Compound, Space group, Functional, Result
CoAgF3, "P-1, No. 2", r2SCAN+U shifted to the HSE06 gap, refractive index at long wavelengths 1.63; electronic permittivity 2.67; refractive index at 589 nm 1.66; birefringence at long wavelengths 0.005; birefringence at 589 nm 0.005; Abbe number 35
Ni7Ba2F18, "P-1, No. 2", r2SCAN+U shifted to the HSE06 gap, refractive index at long wavelengths 1.56; electronic permittivity 2.44; refractive index at 589 nm 1.57; birefringence at long wavelengths 0.013; birefringence at 589 nm 0.014; Abbe number 74
KEuPO4, Pnma, r2SCAN shifted to the HSE06 gap, refractive index at long wavelengths 1.69; electronic permittivity 2.85; refractive index at 589 nm 1.71; birefringence at long wavelengths 0.015; birefringence at 589 nm 0.016; Abbe number 42
C18H14N2O5, "Cmc2_1, No. 36", r2SCAN+rVV10 shifted to the HSE06 gap, refractive index at long wavelengths 1.86; electronic permittivity 3.47; refractive index at 589 nm 1.96; birefringence at long wavelengths 0.569; birefringence at 589 nm 0.737; Abbe number 9.7
AmNpRa2O6, "Fm-3m, No. 225", r2SCAN shifted to the HSE06 gap, refractive index at long wavelengths 2.21; electronic permittivity 4.88; refractive index at 589 nm 2.38; onset of direct absorption at 1 per μm 2.61 eV; calculated onset above band gap 0.15 eV; onset of direct absorption at 10 per μm 2.87 eV
MnLaSbO, "P4/nmm, No. 129", r2SCAN shifted to the HSE06 gap, refractive index at long wavelengths 3.07; electronic permittivity 9.41; refractive index at 589 nm 3.61; birefringence at long wavelengths 0.189; birefringence at 589 nm 0.036; onset of direct absorption at 1 per μm 1.46 eV
MgCaSe2, "R-3m, No. 166", r2SCAN shifted to the HSE06 gap, refractive index at long wavelengths 2.36; electronic permittivity 5.56; refractive index at 589 nm 2.48; birefringence at long wavelengths 0.008; birefringence at 589 nm 0.012; Abbe number 15
Ag5CeBa2S6, "C2/m, No. 12", r2SCAN shifted to the HSE06 gap, refractive index at long wavelengths 2.35; electronic permittivity 5.51; refractive index at 589 nm 2.45; birefringence at long wavelengths 0.068; birefringence at 589 nm 0.077; onset of direct absorption at 1 per μm 3.53 eV
CuLaSrSe3, "Pnma, No. 62", r2SCAN+rVV10 shifted to the HSE06 gap, refractive index at long wavelengths 2.68; electronic permittivity 7.20; refractive index at 589 nm 2.92; birefringence at long wavelengths 0.052; birefringence at 589 nm 0.103; onset of direct absorption at 1 per μm 1.61 eV
C15H11NO4S, "P-1, No. 2", r2SCAN+rVV10 shifted to the HSE06 gap, refractive index at long wavelengths 1.89; electronic permittivity 3.58; refractive index at 589 nm 1.98; birefringence at long wavelengths 0.545; birefringence at 589 nm 0.671; Abbe number 12
CrCaCsF6, "Imma, No. 74", r2SCAN+U shifted to the HSE06 gap, refractive index at long wavelengths 1.46; electronic permittivity 2.14; refractive index at 589 nm 1.47; birefringence at long wavelengths 0.010; birefringence at 589 nm 0.011; Abbe number 80
MnCdTeO6, "P-31c, No. 163", r2SCAN+U shifted to the HSE06 gap, refractive index at long wavelengths 2.12; electronic permittivity 4.50; refractive index at 589 nm 2.20; birefringence at long wavelengths 0.157; birefringence at 589 nm 0.183; Abbe number 19
BiCdCa2P, "Cmc2_1, No. 36", r2SCAN+rVV10 shifted to the HSE06 gap, refractive index at long wavelengths 3.33; electronic permittivity 11.1; refractive index at 589 nm 4.02; birefringence at long wavelengths 0.267; birefringence at 589 nm 0.419; onset of direct absorption at 1 per μm 1.18 eV
InOF, P41212, r2SCAN shifted to the HSE06 gap, refractive index at long wavelengths 1.75; electronic permittivity 3.07; refractive index at 589 nm 1.78; birefringence at long wavelengths 0.064; birefringence at 589 nm 0.062; Abbe number 30
FeCaP2O7, "P-1, No. 2", r2SCAN+U shifted to the HSE06 gap, refractive index at long wavelengths 1.67; electronic permittivity 2.79; refractive index at 589 nm 1.69; birefringence at long wavelengths 0.039; birefringence at 589 nm 0.042; Abbe number 60
NbBaF7, "P2_1/m, No. 11", r2SCAN shifted to the HSE06 gap, refractive index at long wavelengths 1.59; electronic permittivity 2.52; refractive index at 589 nm 1.60; birefringence at long wavelengths 0.015; birefringence at 589 nm 0.016; Abbe number 65
cubic double perovskite CuBiCs2Br6, -, r2SCAN+rVV10 shifted to the HSE06 gap, refractive index at long wavelengths 2.28; electronic permittivity 5.18; refractive index at 589 nm 2.54; onset of direct absorption at 1 per μm 2.83 eV; calculated onset above band gap 1.22 eV; onset of direct absorption at 10 per μm 2.88 eV
ordered NaI0.8Br0.2, "I4/mmm, No. 139", r2SCAN+rVV10 shifted to the HSE06 gap, refractive index at long wavelengths 1.82; electronic permittivity 3.31; refractive index at 589 nm 1.86; birefringence at long wavelengths 0.001; birefringence at 589 nm 0.002; Abbe number 27
C26H32B2N2P2, "P-1, No. 2", r2SCAN+rVV10 shifted to the HSE06 gap, refractive index at long wavelengths 1.76; electronic permittivity 3.09; refractive index at 589 nm 1.80; birefringence at long wavelengths 0.246; birefringence at 589 nm 0.274; Abbe number 26
SnGeS2, Pmn21, r2SCAN+rVV10 shifted to the HSE06 gap, refractive index at long wavelengths 3.40; electronic permittivity 11.6; refractive index at 589 nm 4.27; birefringence at long wavelengths 0.156; birefringence at 589 nm 0.590; onset of direct absorption at 1 per μm 1.83 eV
WVCeKO6, "Cm, No. 8", r2SCAN+U shifted to the HSE06 gap, refractive index at long wavelengths 2.85; electronic permittivity 8.15; refractive index at 589 nm 3.22; birefringence at long wavelengths 0.043; birefringence at 589 nm 1.802; onset of direct absorption at 1 per μm 1.53 eV
C4H8Cl2GeO2, "C2/c, No. 15", r2SCAN+rVV10 shifted to the HSE06 gap, refractive index at long wavelengths 1.75; electronic permittivity 3.06; refractive index at 589 nm 1.78; birefringence at long wavelengths 0.076; birefringence at 589 nm 0.084; Abbe number 34
C13H8Br2O, "Ccc2, No. 37", r2SCAN+rVV10 shifted to the HSE06 gap, refractive index at long wavelengths 1.88; electronic permittivity 3.53; refractive index at 589 nm 1.95; birefringence at long wavelengths 0.482; birefringence at 589 nm 0.577; Abbe number 15
NiTiVS4, Cm, r2SCAN shifted to the HSE06 gap, refractive index at long wavelengths 4.10; electronic permittivity 16.8; refractive index at 589 nm 3.70; birefringence at long wavelengths 0.494; birefringence at 589 nm 0.323; onset of direct absorption at 1 per μm 1.06 eV
GdAu2O4, C2/c, r2SCAN shifted to the HSE06 gap, refractive index at long wavelengths 2.58; electronic permittivity 6.66; refractive index at 589 nm 2.95; birefringence at long wavelengths 0.109; birefringence at 589 nm 0.620; onset of direct absorption at 1 per μm 1.98 eV
RbICl4, I4/mcm, r2SCAN+rVV10 shifted to the HSE06 gap, refractive index at long wavelengths 1.96; electronic permittivity 3.82; refractive index at 589 nm 2.05; birefringence at long wavelengths 0.251; birefringence at 589 nm 0.301; Abbe number 13
Mg2KCs2H7, "I4/mmm, No. 139", r2SCAN shifted to the HSE06 gap, refractive index at long wavelengths 1.82; electronic permittivity 3.31; refractive index at 589 nm 1.87; birefringence at long wavelengths 0.017; birefringence at 589 nm 0.018; Abbe number 22
ordered Rb0.5K0.5TlTe, "P-3m1, No. 164", r2SCAN shifted to the HSE06 gap+SOC, refractive index at long wavelengths 3.03; electronic permittivity 9.16; refractive index at 589 nm 4.13; birefringence at long wavelengths 0.125; birefringence at 589 nm 0.224; onset of direct absorption at 1 per μm 1.47 eV
YMgCrS4, Imma, r2SCAN shifted to the HSE06 gap, refractive index at long wavelengths 2.43; electronic permittivity 5.89; refractive index at 589 nm 2.63; birefringence at long wavelengths 0.054; birefringence at 589 nm 0.087; onset of direct absorption at 1 per μm 2.61 eV
Mn2AtCl3, "P-3m1, No. 164", r2SCAN+U+rVV10 shifted to the HSE06 gap, refractive index at long wavelengths 1.96; electronic permittivity 3.82; refractive index at 589 nm 2.01; birefringence at long wavelengths 0.012; birefringence at 589 nm 0.013; Abbe number 25
Nb4Ti3Ba8O24, "P3m1, No. 156", r2SCAN shifted to the HSE06 gap, refractive index at long wavelengths 2.15; electronic permittivity 4.62; refractive index at 589 nm 2.21; birefringence at long wavelengths 0.041; birefringence at 589 nm 0.044; Abbe number 24
BiY2Cs3Se6, "C2/m, No. 12", r2SCAN shifted to the HSE06 gap+SOC, refractive index at long wavelengths 2.49; electronic permittivity 6.20; refractive index at 589 nm 2.77; birefringence at long wavelengths 0.140; birefringence at 589 nm 0.230; onset of direct absorption at 1 per μm 2.70 eV